PBEsol on rescaled r2SCAN geometries run on tantalum monophosphide in #109, freestanding 0.57 nm thick membrane with (001) surface orientation, made, 4 atomic layers, unlike faces with the top one Ta-terminated, with 9 H atoms/nm² adsorbed in an ordered layer on the top face (remark: the relaxation wasn't fully converged; functionals differ widely on its moments) finished: maximum magnetic moment per atomic site = 0.00 Bohr magnetons
r²SCAN run on VSi2 in P6222, free-standing 1.05 nm thick (0001) film, 5 atomic layers (remark: magnetic here, unlike the bulk, perhaps spuriously) finished: maximum magnetic moment per atomic site = 1.46 Bohr magnetons, algebraically smallest magnetic moment on any atom (largest moment defined as positive) = -0.02 Bohr magnetons, signed sum of atomic magnetic moments in the 15-atom cell = 3.39 Bohr magnetons
r²SCAN run on triniobium aluminide in #223, freestanding NW (wire axis ∥ [100], D = 0.83 nm), 16 atoms per repeat, as Al4Nb12 (remark: magnetic here, unlike the bulk, perhaps spuriously; another spin state competes; another spin state is nearly tied, and may conduct very differently) finished: maximum magnetic moment per atomic site = 0.41 Bohr magnetons, algebraically smallest magnetic moment on any atom (largest moment defined as positive) = -0.28 Bohr magnetons, signed sum of atomic magnetic moments in the 16-atom cell = 0.09 Bohr magnetons
r²SCAN run on Mo in Im-3m, cleavage through a sheet of Pt on Mo sites in the (100) plane, 2.52 Pt per nm² or 1 per 4 primitive cells of the plane, neutral cell, cut between atomic planes 1.58 Å apart (remark: r2SCAN probably overstates the clean faces' magnetism) finished: maximum local magnetic moment at a rigid opening of 2.2 Å = 0.59 Bohr magnetons, max. atomic magnetic moment (rigid cleavage, fully separated) = 0.64 Bohr magnetons